Simulation summary

formula & system & method & remark & relative energy (bulk P42/mnm rutile plus free H2O at 0 K taken as zero) [meV per cation] & E_bulk(parent crystal) − E_bulk(rutile, P42/mnm) [meV per cation] \\
\hline
self-supporting (110)-cut sheet of tetragonal anatase (I41/amd) TiO2 made up of 12 layers of cations & adsorbate density 3 H2O/25 Å² on each face & PBEsol on r2SCAN+rVV10 geometries & not checked against measurements; these methods wrongly put other TiO2 phases below rutile & -277.4 & -63.4 \\